We ran derived from HSE06 and from an estimate of the branch point (r2SCAN+rVV10) on GaAlP2 (P-4m2) and found that its shifted CNL position E_CNL − E_C is -1.345 eV.

We ran derived from HSE06 and from an estimate of the branch point (r2SCAN+rVV10) on BaGeS₃ (P2₁/c) and found that its shifted CNL position E_CNL − E_C is -1.584 eV.